HfSSe [P3m1, No. 156] by rev-vdW-DF2 (remark: without LO-TO splitting) => highest zone-center phonon frequency 297 cm-1
K2TaNbO6 [Fm-3m] by r²SCAN => lowest optical phonon at the zone centre (negative if imaginary) -138.1 cm⁻¹, mean electronic relative permittivity 5.309, long-wavelength refractive index (mean over directions) 2.304, birefringence (extraordinary less ordinary index) 0.000; vs expt.: KTa0.5Nb0.5O3 (alloy): refractive index = 2.275 (film, at 488 nm)
Ru6Ge2Si [P-6], +0.5% biaxial strain in the (0001) plane by PW91 => volume 14.4 Å³/atom
ordered Si0.5Ge0.5 [P63/mmc, No. 194] by PBEsol => formation energy 0.27 eV/atom
Ca2ZrTiO6 [Pmm2] by PBE (remark: doubtful) => lattice constant c 4.583 Å
cubic perovskite KTaO3 by PBEsol => elastic Debye temperature 606.3 K; vs expt.: Debye temperature = 311 K (single crystal)
Sc3Al2BN6 [C2/m] by PBEsol => volume 10.4 Å³/atom
Ru2Rh [Cmcm, No. 63], -3% biaxial strain in the (100) plane, other dimensions held by r²SCAN => mean distance to the nearest neighbour 2.581 Å, shortest distance from Rh to its first shell of neighbours 2.586 Å, longest distance from Rh to its first shell of neighbours 2.700 Å
Ga3Al2Sb3Bi2 [R3m, No. 160], -2% biaxial strain in the (0001) plane by PBEsol => volume 29.1 Å³/atom
La3NbO7 [Cmcm], +2.4% uniaxial strain along [100], other dimensions held by PBEsol (remark: doubtful) => mean electron effective mass 1.44 m_e
VNbS2Se2 [P3m1, No. 156] by vdW-DF-cx => density of states within about 0.2 eV of the Fermi level 0.673 states/eV per atom, spin polarisation near the Fermi level -20.10 %, largest spin moment on one atom 0.789 μB
TiW2Ta2 [Cm, No. 8], -2.4% uniaxial strain along [001] by EAM (force field) => energy relative to the unstrained cell 9.445 meV/atom, uniaxial stress, positive in tension -7.672 GPa
ordered Ge0.75Si0.25 [P-4m2, No. 115] by PBE => elastic Debye temperature 390.5 K
C15 HfMo2 by revPBE => density of states within about 0.2 eV of the Fermi level 0.528 states/eV per atom
Al3N2P [Amm2, No. 38] by r²SCAN+D3(BJ) => mean electron effective mass 0.26 m_e
NaY2FeO6 [R-3, No. 148] by LDA => mean electron effective mass 1.49 m_e
B2Al2P3As [Amm2] by PET-OMat-S (machine-learned potential) => elastic Debye temperature 613.6 K
ReSSe, sheet by MACE-MPA-0 (machine-learned potential) (remark: without LO-TO splitting) => highest zone-center phonon frequency 298 cm-1
BaMgHfTiO6 [F-43m, No. 216] by PBEsol => mean electron effective mass 0.34 m_e
cubic KCdF3 [Pm-3m, No. 221] by PET-MAD-S 1.6 (machine-learned potential) (remark: without LO-TO splitting) => highest zone-center phonon frequency 455 cm-1
GdYPt2Sn2 [R3m, No. 160] by PET-OMat-S (machine-learned potential) => volume 24.9 Å³/atom
ZrVN2 [P-3m1], -4.5% biaxial strain in the (0001) plane, other dimensions held by PBEsol => density of states within about 0.2 eV of the Fermi level 0.569 states/eV per atom, mean Fermi velocity 3.748 10⁵ m/s, energy relative to the unstrained cell 80.79 meV/atom, mean in-plane stress, positive in tension -31.35 GPa
CdZnNb2S7 [C2, No. 5], +1.5% biaxial strain in the (001) plane by optB88-vdW => hole mass (harmonic mean over directions) 0.538 m_e
BiCl3, 2D form by PBEsol => electron affinity 4.32 eV
TiSi3C4 [P3m1, No. 156] by PBE (remark: doubtful) => mean electron effective mass 1.19 m_e
ZrSiC2 [P3m1], P3m1 order with 25% unlike pairs by PBEsol => density 4.515 g/cm³, mean distance to the nearest neighbour 1.979 Å, lattice constant a 3.322 Å, lattice constant c 22.06 Å
HfSiC2 [P63mc, No. 186] by PET-OMat-S (machine-learned potential) => shear modulus (Hill average) 45.80 GPa, Young's modulus (Hill average) 125.2 GPa, elastic constant C11 255.2 GPa, elastic constant C12 89.41 GPa, elastic constant C13 119.9 GPa, elastic constant C33 244.1 GPa
SnGeSi4O12 [C2, No. 5], +2% biaxial strain in the (001) plane, other dimensions held by PET-OMat-S (machine-learned potential) => energy relative to the unstrained cell 3.280 meV/atom, mean in-plane stress, positive in tension 1.796 GPa
W2NbCrN4 [P3m1], +1% biaxial strain in the (0001) plane by PET-OMat-S (machine-learned potential) => volume 10.2 Å³/atom
hcp Fe [P63/mmc, No. 194], +3% uniaxial strain along [11-20] by PBE (remark: doubtful) => lattice constant c 3.865 Å, density 8.976 g/cm³, mean distance to the nearest neighbour 2.400 Å, shortest distance from Fe to its first shell of neighbours 2.400 Å, longest distance from Fe to its first shell of neighbours 2.532 Å, mean transverse strain -0.662 %; vs expt.: unstrained Fe (bcc, Im-3m): density = 7.9 g/cm³ (298 K)
Mg2CuO3 [P-3m1] by PBEsol => density of states within about 0.2 eV of the Fermi level 0.670 states/eV per atom, spin polarisation near the Fermi level -99.99 %, largest spin moment on one atom 0.607 μB
WMoTe4, sheet by HSE06@PBE => ionization energy 4.92 eV